Relaxed structures from a DFT study of W at the coincidence interface of Rh(111) with Ti(0001)

They can include metastable forms and reference structures, such as a clean host or a free molecule. Learned potentials proposed many of the starting structures, and made any amorphous part.

A periodic cell (Rh95Ti52W), relaxed in r2SCAN with the first 29 atoms held:
148
Lattice="10.749 0 0 -5.3745 9.3089 0 -5.3745 3.103 22.1486" pbc="T T T"
Ti -4.969 7.659 18.939
Ti -3.785 2.795 19.011
Ti -0.864 3.446 18.991
Ti 2.001 4.011 18.991
Ti 4.849 4.749 19.002
Ti -2.893 5.594 19.023
Ti 0.08 6.21 18.991
Ti 2.954 6.893 19.023
Ti -1.983 8.308 19.002
Ti 0.976 9.065 19.011
Ti -7.024 9.92 19.002
Ti -4.219 10.489 19.023
Ti -1.349 11.116 19.011
Rh 0.406 4.556 21.026
Rh -6.277 6.887 21.047
Rh -3.647 6.912 21.047
Rh -4.983 9.177 21.047
Rh -2.258 4.454 21.055
Rh -4.87 4.568 21.092
Rh 3.139 4.638 21.051
Rh -1.033 6.882 21.051
Rh 1.65 6.914 21.055
Rh -7.695 9.118 21.092
Rh -2.342 9.29 21.092
Rh -6.264 11.456 21.051
Rh -3.549 11.609 21.055
Rh 0.303 9.237 21.178
Rh -8.971 11.435 21.178
Rh -0.864 11.614 21.178
Rh 1.777 0.654 1.22
Rh 4.453 0.667 1.194
Rh 7.12 0.702 1.195
Rh 9.814 0.72 1.214
Rh 0.419 3.006 1.192
Rh 3.092 2.98 1.191
Rh 5.756 2.994 1.194
Rh 8.442 3.018 1.189
Rh -0.948 5.321 1.196
Rh 1.742 5.345 1.191
Rh 4.398 5.317 1.224
Rh 7.084 5.319 1.218
Rh -2.252 7.636 1.222
Rh 0.423 7.674 1.189
Rh 3.099 7.698 1.214
Rh 5.779 7.66 1.252
Rh -0.941 2.234 3.366
Rh 1.745 2.228 3.397
Rh 4.43 2.222 3.391
Rh 7.119 2.238 3.391
Rh -2.286 4.557 3.395
Rh 0.402 4.558 3.396
Rh 3.074 4.553 3.395
Rh 5.764 4.552 3.399
Rh -3.635 6.881 3.38
Rh -0.928 6.874 3.393
Rh 1.758 6.895 3.368
Rh 4.425 6.888 3.401
Rh -4.968 9.218 3.401
Rh -2.272 9.199 3.398
Rh 0.412 9.209 3.391
Rh 3.093 9.229 3.393
Rh 0.41 1.465 5.573
Rh 3.097 1.461 5.586
Rh 5.779 1.451 5.584
Rh 8.469 1.457 5.576
Rh -0.938 3.792 5.611
Rh 1.752 3.788 5.583
Rh 4.43 3.789 5.586
Rh 7.113 3.763 5.579
Rh -2.274 6.085 5.595
Rh 0.379 6.101 5.606
Rh 3.071 6.12 5.574
Rh 5.775 6.105 5.567
Rh -3.622 8.431 5.566
Rh -0.946 8.438 5.577
Rh 1.731 8.438 5.578
Rh 4.427 8.444 5.574
Rh -4.973 7.657 7.713
Rh 3.048 7.681 7.749
Rh -2.257 3.007 7.782
Rh 0.415 3.032 7.78
Rh 3.086 3.034 7.784
Rh 5.765 3.007 7.781
Rh -3.616 5.291 7.751
W -0.946 5.312 7.774
Rh 1.706 5.343 7.783
Rh 4.407 5.359 7.756
Rh -2.292 7.61 7.756
Rh 0.362 7.633 7.783
Rh -6.282 10.003 7.75
Rh -3.595 10.002 7.752
Rh -0.939 9.971 7.78
Rh 1.75 9.996 7.781
Rh 4.396 6.983 9.941
Rh -4.881 9.189 9.929
Rh -2.345 4.481 10.046
Rh 5.682 4.547 10.035
Rh -3.709 6.814 9.955
Rh -1.019 6.825 10.046
Rh -2.233 9.136 10.032
Rh 3.121 9.306 10.024
Rh -0.846 2.205 10.081
Rh 1.835 2.23 10.074
Rh 4.452 2.201 10.064
Rh 7.083 2.231 10.078
Rh 0.41 4.552 10.074
Rh 3.066 4.656 10.067
Rh 1.689 6.96 10.083
Rh 0.412 9.24 10.077
Ti -2.142 2.207 12.109
Ti 0.739 2.893 12.143
Ti 3.716 3.522 12.097
Ti -4.044 4.351 12.138
Ti -1.173 5.1 12.111
Ti 1.696 5.67 12.145
Ti 4.616 6.32 12.113
Ti -3.203 7.299 12.118
Ti -0.329 7.929 12.117
Ti 2.469 8.501 12.121
Ti -5.524 9.358 12.108
Ti -2.562 10.114 12.123
Ti 0.41 10.755 12.181
Ti -3.734 2.665 14.435
Ti -0.859 3.378 14.383
Ti 2.077 4.044 14.389
Ti 4.943 4.745 14.41
Ti -2.892 5.536 14.377
Ti 0.021 6.243 14.381
Ti 2.929 6.94 14.383
Ti -4.958 7.657 14.355
Ti -2.01 8.392 14.412
Ti 0.858 9.088 14.431
Ti -7.059 9.842 14.409
Ti -4.153 10.494 14.382
Ti -1.256 11.22 14.427
Ti 0.796 2.862 16.738
Ti 3.726 3.569 16.743
Ti -4.123 4.372 16.714
Ti -1.25 5.062 16.739
Ti 1.678 5.74 16.737
Ti -6.198 6.438 16.693
Ti -3.292 7.201 16.691
Ti -0.394 7.919 16.745
Ti 2.518 8.578 16.713
Ti -5.405 9.334 16.692
Ti -2.537 10.034 16.713
Ti -7.476 11.483 16.742
Ti 0.405 10.761 16.771

A periodic cell (Rh95Ti52W), relaxed in r2SCAN with the first 29 atoms held:
148
Lattice="10.749 0 0 -5.3745 9.3089 0 -5.3745 3.103 22.1486" pbc="T T T"
Ti -4.969 7.659 18.939
Ti -3.785 2.795 19.011
Ti -0.864 3.446 18.991
Ti 2.001 4.011 18.991
Ti 4.849 4.749 19.002
Ti -2.893 5.594 19.023
Ti 0.08 6.21 18.991
Ti 2.954 6.893 19.023
Ti -1.983 8.308 19.002
Ti 0.976 9.065 19.011
Ti -7.024 9.92 19.002
Ti -4.219 10.489 19.023
Ti -1.349 11.116 19.011
Rh 0.406 4.556 21.026
Rh -6.277 6.887 21.047
Rh -3.647 6.912 21.047
Rh -4.983 9.177 21.047
Rh -2.258 4.454 21.055
Rh -4.87 4.568 21.092
Rh 3.139 4.638 21.051
Rh -1.033 6.882 21.051
Rh 1.65 6.914 21.055
Rh -7.695 9.118 21.092
Rh -2.342 9.29 21.092
Rh -6.264 11.456 21.051
Rh -3.549 11.609 21.055
Rh 0.303 9.237 21.178
Rh -8.971 11.435 21.178
Rh -0.864 11.614 21.178
Rh 1.775 0.649 1.213
Rh 4.456 0.663 1.191
Rh 7.122 0.7 1.192
Rh 9.817 0.716 1.217
Rh 0.418 3.003 1.185
Rh 3.094 2.979 1.191
Rh 5.758 2.994 1.194
Rh 8.442 3.015 1.193
Rh -0.948 5.32 1.191
Rh 1.744 5.344 1.191
Rh 4.4 5.316 1.223
Rh 7.084 5.319 1.221
Rh -2.253 7.63 1.222
Rh 0.425 7.67 1.194
Rh 3.101 7.694 1.218
Rh 5.779 7.656 1.26
Rh -0.937 2.241 3.389
Rh 1.749 2.222 3.393
Rh 4.43 2.215 3.39
Rh 7.119 2.231 3.392
Rh 0.405 4.54 3.368
Rh 3.074 4.546 3.395
Rh 5.763 4.545 3.397
Rh -2.282 4.553 3.397
Rh -3.62 6.873 3.408
Rh -0.923 6.872 3.393
Rh 1.748 6.884 3.395
Rh 4.423 6.884 3.407
Rh -4.964 9.217 3.403
Rh -2.279 9.204 3.371
Rh 0.413 9.207 3.388
Rh 3.103 9.233 3.37
Rh 8.469 1.444 5.574
Rh 0.418 1.457 5.584
Rh 3.103 1.452 5.578
Rh 5.777 1.456 5.576
Rh -0.931 3.772 5.582
Rh 1.746 3.789 5.583
Rh 4.428 3.778 5.585
Rh 7.126 3.759 5.587
Rh -2.289 6.085 5.576
Rh 0.394 6.122 5.609
Rh 3.081 6.113 5.575
Rh 5.773 6.101 5.573
Rh -3.612 8.433 5.566
Rh -0.93 8.422 5.598
Rh 1.719 8.432 5.6
Rh 4.427 8.442 5.566
Rh -4.968 7.652 7.715
Rh -3.59 9.994 7.749
Rh -2.262 2.988 7.783
Rh 0.423 3.017 7.779
Rh 3.088 3.025 7.787
Rh 5.766 2.998 7.78
Rh -3.628 5.291 7.75
Rh -0.932 5.323 7.78
Rh 1.721 5.36 7.783
Rh 4.405 5.353 7.751
Rh -2.27 7.616 7.756
W 0.387 7.651 7.775
Rh 3.042 7.675 7.756
Rh -6.286 9.989 7.75
Rh -0.927 9.954 7.783
Rh 1.743 9.98 7.78
Rh 4.408 6.973 9.938
Rh -4.876 9.175 9.93
Rh 5.68 4.536 10.017
Rh -3.702 6.799 9.953
Rh -2.231 9.126 10.046
Rh 0.414 9.236 10.05
Rh 3.125 9.285 10.039
Rh -0.846 2.192 10.059
Rh 1.838 2.22 10.064
Rh 4.456 2.193 10.079
Rh 7.083 2.218 10.075
Rh -2.326 4.469 10.071
Rh 0.404 4.554 10.111
Rh 3.067 4.649 10.07
Rh -1.022 6.808 10.051
Rh 1.708 6.952 10.059
Ti -2.136 2.221 12.099
Ti 0.74 2.905 12.131
Ti 3.713 3.527 12.103
Ti -4.036 4.369 12.113
Ti -1.19 5.096 12.137
Ti 1.676 5.663 12.144
Ti 4.598 6.325 12.109
Ti -3.218 7.314 12.121
Ti -0.326 7.929 12.102
Ti 2.461 8.528 12.141
Ti -5.534 9.366 12.106
Ti -2.562 10.12 12.128
Ti 0.406 10.775 12.191
Ti -3.73 2.678 14.428
Ti -0.857 3.375 14.385
Ti 2.073 4.05 14.388
Ti 4.947 4.748 14.405
Ti -2.909 5.542 14.382
Ti 0.02 6.254 14.385
Ti 2.919 6.938 14.381
Ti -4.969 7.666 14.353
Ti -2.013 8.391 14.41
Ti 0.844 9.093 14.434
Ti -7.063 9.852 14.413
Ti -4.158 10.499 14.379
Ti -1.261 11.226 14.436
Ti 0.796 2.862 16.737
Ti 3.724 3.575 16.743
Ti -4.129 4.371 16.714
Ti -1.254 5.066 16.738
Ti 1.676 5.742 16.739
Ti -6.199 6.439 16.691
Ti -3.295 7.205 16.691
Ti -0.399 7.923 16.743
Ti 2.515 8.576 16.713
Ti -5.407 9.337 16.692
Ti -2.54 10.033 16.713
Ti -7.48 11.488 16.742
Ti 0.408 10.764 16.771

A periodic cell (Rh95Ti52W), relaxed in r2SCAN with the first 29 atoms held:
148
Lattice="10.749 0 0 -5.3745 9.3089 0 -5.3745 3.103 22.1486" pbc="T T T"
Ti -4.969 7.659 18.939
Ti -3.785 2.795 19.011
Ti -0.864 3.446 18.991
Ti 2.001 4.011 18.991
Ti 4.849 4.749 19.002
Ti -2.893 5.594 19.023
Ti 0.08 6.21 18.991
Ti 2.954 6.893 19.023
Ti -1.983 8.308 19.002
Ti 0.976 9.065 19.011
Ti -7.024 9.92 19.002
Ti -4.219 10.489 19.023
Ti -1.349 11.116 19.011
Rh 0.406 4.556 21.026
Rh -6.277 6.887 21.047
Rh -3.647 6.912 21.047
Rh -4.983 9.177 21.047
Rh -2.258 4.454 21.055
Rh -4.87 4.568 21.092
Rh 3.139 4.638 21.051
Rh -1.033 6.882 21.051
Rh 1.65 6.914 21.055
Rh -7.695 9.118 21.092
Rh -2.342 9.29 21.092
Rh -6.264 11.456 21.051
Rh -3.549 11.609 21.055
Rh 0.303 9.237 21.178
Rh -8.971 11.435 21.178
Rh -0.864 11.614 21.178
Rh 1.776 0.652 1.218
Rh 4.452 0.664 1.19
Rh 7.125 0.7 1.187
Rh 9.814 0.716 1.218
Rh 0.418 3.005 1.194
Rh 3.091 2.98 1.19
Rh 5.755 2.994 1.195
Rh 8.441 3.015 1.182
Rh -0.946 5.32 1.191
Rh 1.743 5.343 1.193
Rh 4.396 5.316 1.223
Rh 7.082 5.321 1.218
Rh -2.254 7.633 1.225
Rh 0.424 7.669 1.189
Rh 3.099 7.695 1.223
Rh 5.778 7.657 1.256
Rh -0.941 2.243 3.392
Rh 1.747 2.221 3.397
Rh 4.43 2.215 3.39
Rh 7.117 2.235 3.387
Rh -2.288 4.541 3.366
Rh 3.076 4.546 3.393
Rh 5.766 4.548 3.398
Rh 0.398 4.555 3.397
Rh -3.623 6.872 3.404
Rh -0.93 6.873 3.392
Rh 1.744 6.887 3.397
Rh 4.426 6.886 3.407
Rh -4.977 9.224 3.378
Rh -2.27 9.197 3.394
Rh 0.423 9.216 3.362
Rh 3.092 9.228 3.395
Rh 5.776 1.446 5.575
Rh 0.416 1.453 5.575
Rh 3.101 1.464 5.578
Rh 8.465 1.452 5.584
Rh -0.942 3.774 5.583
Rh 1.745 3.784 5.591
Rh 4.435 3.778 5.584
Rh 7.125 3.768 5.579
Rh -2.287 6.113 5.607
Rh 0.397 6.104 5.584
Rh 3.074 6.121 5.582
Rh 5.764 6.094 5.565
Rh -3.607 8.425 5.583
Rh -0.956 8.426 5.599
Rh 1.728 8.444 5.578
Rh 4.435 8.444 5.567
Rh 4.406 5.354 7.749
W -2.292 7.619 7.745
Rh -4.951 7.65 7.718
Rh 3.058 7.682 7.748
Rh -6.279 9.992 7.749
Rh -2.266 2.996 7.781
Rh 0.422 3.01 7.782
Rh 3.088 3.021 7.781
Rh 5.763 3.002 7.782
Rh -3.628 5.304 7.75
Rh -0.954 5.323 7.782
Rh 1.722 5.344 7.779
Rh 0.353 7.638 7.79
Rh -3.584 9.976 7.753
Rh -0.947 9.958 7.781
Rh 1.744 9.991 7.78
Rh -3.716 6.799 9.945
Rh 4.398 6.975 9.941
Rh -4.885 9.179 9.944
Rh 5.672 4.539 10.028
Rh -2.245 9.125 10.019
Rh 3.122 9.294 10.02
Rh -0.845 2.195 10.058
Rh 1.837 2.217 10.072
Rh 4.449 2.194 10.073
Rh 7.079 2.222 10.068
Rh -2.329 4.475 10.085
Rh 0.4 4.554 10.098
Rh 3.064 4.645 10.053
Rh -1.008 6.809 10.068
Rh 1.699 6.959 10.065
Rh 0.401 9.233 10.088
Ti -2.131 2.222 12.096
Ti 0.744 2.903 12.131
Ti 3.713 3.527 12.098
Ti -4.03 4.371 12.119
Ti -1.185 5.092 12.146
Ti 1.683 5.671 12.124
Ti 4.606 6.326 12.112
Ti -3.164 7.32 12.118
Ti -0.332 7.949 12.129
Ti 2.468 8.512 12.121
Ti -5.517 9.364 12.117
Ti -2.546 10.125 12.141
Ti 0.422 10.777 12.186
Ti -3.721 2.685 14.431
Ti -0.85 3.368 14.389
Ti 2.074 4.057 14.382
Ti 4.949 4.745 14.407
Ti -2.904 5.549 14.384
Ti 0.029 6.251 14.387
Ti 2.922 6.943 14.377
Ti -4.953 7.658 14.35
Ti -2.019 8.402 14.412
Ti 0.862 9.099 14.438
Ti -7.066 9.849 14.409
Ti -4.146 10.507 14.383
Ti -1.254 11.225 14.432
Ti 0.8 2.866 16.739
Ti 3.725 3.574 16.742
Ti -4.126 4.373 16.713
Ti -1.252 5.065 16.738
Ti 1.679 5.742 16.737
Ti -6.197 6.44 16.689
Ti -3.294 7.206 16.696
Ti -0.395 7.923 16.744
Ti 2.518 8.576 16.713
Ti -5.405 9.338 16.689
Ti -2.536 10.035 16.722
Ti -7.477 11.484 16.742
Ti 0.41 10.767 16.77

A periodic cell (Rh95Ti52W), relaxed in r2SCAN with the first 29 atoms held:
148
Lattice="10.749 0 0 -5.3745 9.3089 0 -5.3745 3.103 22.1486" pbc="T T T"
Ti -4.969 7.659 18.939
Ti -3.785 2.795 19.011
Ti -0.864 3.446 18.991
Ti 2.001 4.011 18.991
Ti 4.849 4.749 19.002
Ti -2.893 5.594 19.023
Ti 0.08 6.21 18.991
Ti 2.954 6.893 19.023
Ti -1.983 8.308 19.002
Ti 0.976 9.065 19.011
Ti -7.024 9.92 19.002
Ti -4.219 10.489 19.023
Ti -1.349 11.116 19.011
Rh 0.406 4.556 21.026
Rh -6.277 6.887 21.047
Rh -3.647 6.912 21.047
Rh -4.983 9.177 21.047
Rh -2.258 4.454 21.055
Rh -4.87 4.568 21.092
Rh 3.139 4.638 21.051
Rh -1.033 6.882 21.051
Rh 1.65 6.914 21.055
Rh -7.695 9.118 21.092
Rh -2.342 9.29 21.092
Rh -6.264 11.456 21.051
Rh -3.549 11.609 21.055
Rh 0.303 9.237 21.178
Rh -8.971 11.435 21.178
Rh -0.864 11.614 21.178
Rh 1.78 0.65 1.221
Rh 4.458 0.662 1.191
Rh 7.128 0.697 1.196
Rh 9.82 0.715 1.22
Rh 0.423 3.004 1.191
Rh 3.095 2.98 1.188
Rh 5.764 2.993 1.184
Rh 8.449 3.015 1.187
Rh -0.942 5.321 1.194
Rh 1.746 5.344 1.193
Rh 4.401 5.318 1.224
Rh 7.089 5.32 1.213
Rh -2.247 7.634 1.221
Rh 0.43 7.67 1.191
Rh 3.103 7.695 1.221
Rh 5.78 7.66 1.256
Rh -0.945 2.25 3.366
Rh 1.756 2.221 3.394
Rh 4.449 2.225 3.36
Rh 7.123 2.235 3.389
Rh 3.084 4.543 3.394
Rh 5.77 4.547 3.394
Rh -2.283 4.553 3.393
Rh 0.408 4.55 3.397
Rh -3.617 6.859 3.379
Rh -0.924 6.873 3.396
Rh 1.754 6.885 3.395
Rh 4.435 6.885 3.407
Rh -4.957 9.217 3.404
Rh -2.264 9.2 3.395
Rh 0.417 9.211 3.39
Rh 3.102 9.228 3.399
Rh 0.435 1.451 5.596
Rh 3.095 1.45 5.607
Rh 5.781 1.453 5.576
Rh 8.483 1.452 5.579
Rh -0.928 3.766 5.582
Rh 1.757 3.79 5.581
Rh 4.44 3.775 5.573
Rh 7.129 3.762 5.586
Rh -2.282 6.092 5.575
Rh 0.398 6.102 5.591
Rh 3.089 6.112 5.58
Rh 5.786 6.102 5.567
Rh -0.927 8.426 5.575
Rh 1.743 8.446 5.586
Rh 4.436 8.437 5.569
Rh -3.61 8.453 5.591
Rh -3.622 5.293 7.746
Rh 4.417 5.355 7.749
Rh -4.952 7.667 7.721
Rh 3.075 7.681 7.747
W -3.578 9.994 7.749
Rh -2.245 2.984 7.78
Rh 0.448 2.985 7.786
Rh 3.092 3.009 7.78
Rh 5.772 2.999 7.777
Rh -0.932 5.303 7.782
Rh 1.737 5.334 7.777
Rh -2.291 7.637 7.755
Rh 0.393 7.642 7.78
Rh -6.247 9.987 7.761
Rh -0.944 9.968 7.782
Rh 1.768 9.994 7.783
Rh -3.682 6.801 9.949
Rh 4.417 6.975 9.935
Rh 5.689 4.542 10.014
Rh -2.193 9.124 10.023
Rh -4.843 9.174 9.968
Rh 3.146 9.295 10.037
Rh -0.829 2.189 10.084
Rh 1.85 2.236 10.056
Rh 4.463 2.196 10.091
Rh 7.095 2.214 10.066
Rh -2.316 4.468 10.058
Rh 0.414 4.549 10.096
Rh 3.078 4.651 10.059
Rh -0.998 6.81 10.067
Rh 1.718 6.957 10.058
Rh 0.434 9.23 10.068
Ti -2.157 2.219 12.102
Ti 0.712 2.906 12.147
Ti 3.705 3.526 12.107
Ti -4.048 4.364 12.11
Ti -1.206 5.103 12.129
Ti 1.665 5.666 12.124
Ti 4.586 6.324 12.11
Ti -3.239 7.311 12.119
Ti -0.357 7.932 12.107
Ti 2.448 8.504 12.121
Ti -5.555 9.37 12.146
Ti -2.621 10.125 12.116
Ti 0.389 10.758 12.182
Ti -3.755 2.68 14.428
Ti -0.88 3.377 14.388
Ti 2.057 4.054 14.384
Ti 4.935 4.75 14.408
Ti -2.921 5.543 14.38
Ti 0.005 6.247 14.384
Ti 2.905 6.939 14.375
Ti -4.983 7.667 14.359
Ti -2.033 8.4 14.401
Ti 0.838 9.088 14.433
Ti -7.095 9.849 14.417
Ti -4.176 10.505 14.383
Ti -1.281 11.217 14.432
Ti 0.79 2.865 16.739
Ti 3.717 3.571 16.74
Ti -4.135 4.372 16.712
Ti -1.26 5.064 16.739
Ti 1.67 5.742 16.737
Ti -6.209 6.438 16.691
Ti -3.301 7.205 16.69
Ti -0.409 7.922 16.741
Ti 2.505 8.573 16.715
Ti -5.419 9.339 16.7
Ti -2.547 10.03 16.714
Ti -7.49 11.486 16.743
Ti 0.4 10.762 16.768

A periodic cell (Rh95Ti52W), relaxed in r2SCAN with the first 29 atoms held:
148
Lattice="10.749 0 0 -5.3745 9.3089 0 -5.3745 3.103 22.1486" pbc="T T T"
Ti -4.969 7.659 18.939
Ti -3.785 2.795 19.011
Ti -0.864 3.446 18.991
Ti 2.001 4.011 18.991
Ti 4.849 4.749 19.002
Ti -2.893 5.594 19.023
Ti 0.08 6.21 18.991
Ti 2.954 6.893 19.023
Ti -1.983 8.308 19.002
Ti 0.976 9.065 19.011
Ti -7.024 9.92 19.002
Ti -4.219 10.489 19.023
Ti -1.349 11.116 19.011
Rh 0.406 4.556 21.026
Rh -6.277 6.887 21.047
Rh -3.647 6.912 21.047
Rh -4.983 9.177 21.047
Rh -2.258 4.454 21.055
Rh -4.87 4.568 21.092
Rh 3.139 4.638 21.051
Rh -1.033 6.882 21.051
Rh 1.65 6.914 21.055
Rh -7.695 9.118 21.092
Rh -2.342 9.29 21.092
Rh -6.264 11.456 21.051
Rh -3.549 11.609 21.055
Rh 0.303 9.237 21.178
Rh -8.971 11.435 21.178
Rh -0.864 11.614 21.178
Rh 1.777 0.649 1.217
Rh 4.455 0.663 1.195
Rh 7.124 0.698 1.192
Rh 9.816 0.713 1.225
Rh 0.418 3.002 1.187
Rh 3.094 2.979 1.188
Rh 5.757 2.994 1.191
Rh 8.446 3.015 1.185
Rh -0.945 5.318 1.187
Rh 1.745 5.345 1.194
Rh 4.4 5.318 1.223
Rh 7.084 5.321 1.222
Rh -2.253 7.635 1.221
Rh 0.427 7.672 1.19
Rh 3.102 7.696 1.22
Rh 5.778 7.659 1.26
Rh -0.938 2.244 3.391
Rh 1.74 2.229 3.37
Rh 4.433 2.216 3.386
Rh 7.129 2.242 3.362
Rh 3.078 4.542 3.393
Rh 5.766 4.543 3.398
Rh -2.283 4.554 3.393
Rh 0.405 4.553 3.394
Rh -3.618 6.873 3.407
Rh -0.923 6.861 3.366
Rh 1.747 6.884 3.398
Rh 4.427 6.882 3.405
Rh -4.961 9.219 3.407
Rh -2.266 9.198 3.395
Rh 0.414 9.21 3.389
Rh 3.091 9.228 3.398
Rh 5.766 1.445 5.6
Rh 0.425 1.459 5.578
Rh 3.115 1.453 5.595
Rh 8.466 1.454 5.575
Rh -0.934 3.77 5.591
Rh 1.751 3.781 5.58
Rh 4.433 3.785 5.575
Rh 7.123 3.757 5.579
Rh -2.277 6.091 5.575
Rh 0.392 6.109 5.584
Rh 3.075 6.111 5.582
Rh 5.779 6.094 5.572
Rh -3.62 8.427 5.566
Rh 1.742 8.439 5.577
Rh 4.433 8.446 5.573
Rh -0.94 8.451 5.604
Rh 4.41 5.346 7.75
Rh -4.965 7.653 7.711
Rh 3.063 7.678 7.746
Rh -2.263 2.985 7.779
Rh 0.432 3.01 7.778
Rh 3.102 3.004 7.784
Rh 5.757 2.984 7.785
Rh -3.628 5.291 7.751
Rh -0.939 5.311 7.779
Rh 1.733 5.338 7.78
Rh -2.283 7.632 7.755
Rh 0.377 7.663 7.786
Rh -6.275 9.993 7.752
Rh -3.564 9.99 7.759
W -0.927 9.968 7.769
Rh 1.737 9.989 7.784
Rh -3.696 6.805 9.95
Rh 4.411 6.967 9.926
Rh -4.876 9.172 9.942
Rh 5.681 4.541 10.03
Rh -2.237 9.124 10.027
Rh 3.135 9.29 10.027
Rh -0.84 2.191 10.058
Rh 1.839 2.216 10.081
Rh 4.45 2.203 10.052
Rh 7.081 2.216 10.09
Rh -2.33 4.471 10.06
Rh 0.406 4.554 10.085
Rh 3.07 4.641 10.067
Rh -1.008 6.817 10.076
Rh 1.71 6.961 10.075
Rh 0.432 9.234 10.063
Ti -2.14 2.224 12.095
Ti 0.738 2.91 12.131
Ti 3.704 3.539 12.119
Ti -4.043 4.368 12.123
Ti -1.193 5.101 12.125
Ti 1.668 5.675 12.129
Ti 4.59 6.332 12.105
Ti -3.22 7.301 12.124
Ti -0.364 7.929 12.118
Ti 2.455 8.517 12.13
Ti -5.526 9.371 12.114
Ti -2.558 10.132 12.142
Ti 0.404 10.763 12.189
Ti -3.735 2.677 14.429
Ti -0.863 3.375 14.381
Ti 2.064 4.056 14.386
Ti 4.943 4.755 14.41
Ti -2.905 5.543 14.38
Ti 0.013 6.246 14.386
Ti 2.914 6.941 14.379
Ti -4.972 7.663 14.353
Ti -2.03 8.398 14.413
Ti 0.845 9.088 14.429
Ti -7.076 9.851 14.406
Ti -4.16 10.509 14.384
Ti -1.261 11.227 14.435
Ti 0.793 2.866 16.739
Ti 3.722 3.574 16.744
Ti -4.13 4.372 16.714
Ti -1.255 5.063 16.739
Ti 1.675 5.744 16.738
Ti -6.203 6.441 16.692
Ti -3.298 7.204 16.693
Ti -0.402 7.923 16.744
Ti 2.512 8.579 16.714
Ti -5.412 9.339 16.691
Ti -2.542 10.034 16.717
Ti -7.48 11.486 16.742
Ti 0.406 10.764 16.771

A periodic cell (Rh95Ti52W), relaxed in r2SCAN with the first 29 atoms held:
148
Lattice="10.749 0 0 -5.3745 9.3089 0 -5.3745 3.103 22.1486" pbc="T T T"
Ti -4.969 7.659 18.939
Ti -3.785 2.795 19.011
Ti -0.864 3.446 18.991
Ti 2.001 4.011 18.991
Ti 4.849 4.749 19.002
Ti -2.893 5.594 19.023
Ti 0.08 6.21 18.991
Ti 2.954 6.893 19.023
Ti -1.983 8.308 19.002
Ti 0.976 9.065 19.011
Ti -7.024 9.92 19.002
Ti -4.219 10.489 19.023
Ti -1.349 11.116 19.011
Rh 0.406 4.556 21.026
Rh -6.277 6.887 21.047
Rh -3.647 6.912 21.047
Rh -4.983 9.177 21.047
Rh -2.258 4.454 21.055
Rh -4.87 4.568 21.092
Rh 3.139 4.638 21.051
Rh -1.033 6.882 21.051
Rh 1.65 6.914 21.055
Rh -7.695 9.118 21.092
Rh -2.342 9.29 21.092
Rh -6.264 11.456 21.051
Rh -3.549 11.609 21.055
Rh 0.303 9.237 21.178
Rh -8.971 11.435 21.178
Rh -0.864 11.614 21.178
Rh 1.775 0.653 1.217
Rh 4.456 0.665 1.187
Rh 7.124 0.702 1.188
Rh 9.818 0.719 1.221
Rh 0.418 3.006 1.193
Rh 3.091 2.981 1.192
Rh 5.758 2.994 1.187
Rh 8.447 3.018 1.194
Rh -0.945 5.32 1.193
Rh 1.742 5.344 1.193
Rh 4.397 5.32 1.22
Rh 7.087 5.322 1.217
Rh -2.252 7.632 1.221
Rh 0.426 7.67 1.194
Rh 3.101 7.697 1.217
Rh 5.78 7.661 1.259
Rh -0.939 2.241 3.396
Rh 1.752 2.223 3.396
Rh 4.433 2.22 3.389
Rh 7.118 2.237 3.389
Rh 3.083 4.55 3.395
Rh 5.763 4.536 3.369
Rh -2.289 4.557 3.396
Rh 0.405 4.556 3.395
Rh -3.624 6.875 3.402
Rh -0.928 6.878 3.396
Rh 1.753 6.89 3.396
Rh 4.428 6.886 3.403
Rh -4.963 9.217 3.402
Rh -2.257 9.207 3.369
Rh 0.415 9.212 3.389
Rh 3.083 9.235 3.37
Rh 8.471 1.447 5.577
Rh 0.419 1.466 5.574
Rh 3.106 1.457 5.578
Rh 5.779 1.454 5.584
Rh -0.939 3.77 5.59
Rh 1.758 3.787 5.588
Rh 4.439 3.789 5.577
Rh 7.118 3.768 5.577
Rh -2.279 6.089 5.574
Rh 0.396 6.113 5.589
Rh 3.074 6.115 5.574
Rh 5.775 6.12 5.592
Rh -3.634 8.426 5.592
Rh -0.947 8.435 5.577
Rh 1.739 8.447 5.577
Rh 4.448 8.434 5.592
Rh -3.639 5.307 7.748
W -4.97 7.66 7.725
Rh 3.078 7.685 7.747
Rh -3.598 9.987 7.747
Rh -2.26 2.993 7.782
Rh 0.426 3.012 7.775
Rh 3.094 3.03 7.782
Rh 5.767 3.01 7.779
Rh -0.943 5.311 7.775
Rh 1.734 5.347 7.774
Rh 4.419 5.381 7.757
Rh -2.315 7.618 7.756
Rh 0.383 7.647 7.782
Rh -6.263 9.978 7.756
Rh -0.938 9.972 7.779
Rh 1.759 9.996 7.779
Rh 5.681 4.55 10.038
Rh -3.692 6.805 9.955
Rh 4.398 6.982 9.956
Rh -2.228 9.131 10.038
Rh -4.869 9.196 9.955
Rh 3.133 9.301 10.039
Rh -0.841 2.202 10.063
Rh 1.842 2.229 10.059
Rh 4.455 2.204 10.065
Rh 7.089 2.226 10.066
Rh -2.329 4.477 10.062
Rh 0.405 4.557 10.084
Rh 3.068 4.655 10.062
Rh -1.012 6.814 10.062
Rh 1.701 6.965 10.061
Rh 0.417 9.241 10.065
Ti -2.139 2.206 12.098
Ti 0.734 2.895 12.12
Ti 3.715 3.523 12.097
Ti -4.036 4.351 12.124
Ti -1.193 5.1 12.121
Ti 1.68 5.665 12.12
Ti 4.626 6.315 12.142
Ti -3.229 7.326 12.142
Ti -0.352 7.932 12.099
Ti 2.455 8.5 12.125
Ti -5.55 9.327 12.143
Ti -2.57 10.118 12.125
Ti 0.411 10.759 12.178
Ti -3.733 2.668 14.432
Ti -0.86 3.369 14.378
Ti 2.069 4.046 14.376
Ti 4.941 4.736 14.416
Ti -2.909 5.539 14.382
Ti 0.019 6.246 14.377
Ti 2.921 6.936 14.381
Ti -4.966 7.656 14.371
Ti -2.016 8.388 14.417
Ti 0.844 9.083 14.432
Ti -7.077 9.846 14.417
Ti -4.16 10.496 14.381
Ti -1.26 11.22 14.431
Ti 0.795 2.863 16.736
Ti 3.719 3.568 16.743
Ti -4.129 4.369 16.713
Ti -1.254 5.062 16.736
Ti 1.675 5.738 16.735
Ti -6.204 6.435 16.697
Ti -3.293 7.2 16.697
Ti -0.397 7.918 16.744
Ti 2.512 8.574 16.712
Ti -5.41 9.339 16.696
Ti -2.542 10.03 16.712
Ti -7.481 11.486 16.744
Ti 0.405 10.761 16.768
